Task: estimate the ωB97X-D3(BJ) result for gaseous GaF3(OMe2)⁻ (doublet, in loosely held pieces, anion of: (dimethyl ether)trifluorogallium).
Answer: Ga Hirshfeld charge 0.26 e, charge on each fluorine atom by Hirshfeld partitioning -0.39 e, Hirshfeld spin population ρ_spin(Ga) 0.79 and Hirshfeld spin on each F 0.07

Task: estimate the ωB97X-D3(BJ) result for gaseous GaH(NH3)⁺ (doublet, cation of: amminehydridogallium).
Answer: Ga Hirshfeld charge 0.62 e, Hirshfeld charge of the lone H atom attached to the central Ga atom -0.04 e, Hirshfeld charge on the NH3 ligand 0.42 e, Hirshfeld spin population ρ_spin(Ga) 0.74, spin population (Hirshfeld) of the terminal hydrogen attached to the central gallium 0.18 and Hirshfeld spin on the ammonia ligand 0.07